formula	space group	system	theory	result
La7 O48 Sb8 Sr1 Ti8	P1	-	HSE06 hybrid DFT	formation energy -2.64 eV per atom
Ag2 Hg1 S1 Se3 Sn1	Cm	-	r²SCAN+rVV10	density 6.27 g/cm³; energy above competing phases 24 meV/atom; cohesive energy 2.98 eV/atom
Ca3AgO	Pm-3m	-	r2SCAN meta-GGA	formation energy -1.35 eV per atom
Al5 Ga3 O12	R3c	-	r2SCAN meta-GGA	shear modulus 139 GPa; Young's modulus 351 GPa
SnTe2	P-3m1	-	rev-vdW-DF2	density 6.61 g/cm³; energy above competing phases 70 meV/atom; states at Fermi level 0.55 per eV per atom
MnGa4	Im-3m	(110) surface	RPBE	adsorption energy of H by RPBE -0.24 eV
Mn2SiO5	Pnnm	-	r2SCAN meta-GGA	density 3.76 g/cm³; energy above competing phases 30 meV/atom; cohesive energy 5.57 eV/atom
Cu1 O3 Ta1	R-3	-	HSE06 hybrid DFT	formation energy -2.09 eV per atom
Cu3 La1 S3	Pnma	H interstitial (H(i))	the study of a defect (r²SCAN, against HSE06's band edges)	defect's formation energy in mid-gap, under the growth that favours it 1.48 eV
ScFeP	P-62m	-	r2SCAN meta-GGA	formation energy -1.02 eV per atom
PdPtGaAl	P21	-	r2SCAN meta-GGA	bulk modulus 180 GPa
Ni1 O6 Si2 Zn1	C2/c	-	r²SCAN+U	volume 10.8 Å³ per atom